Calculated properties

1. orthorhombic ZnAlSbTe (Pmn21), (010) facet: r2SCAN+rVV10 surface energy 0.40 J/m²
2. orthorhombic Ba2Ni2GaP (Cmc21): r2SCAN meta-GGA bulk modulus 57 GPa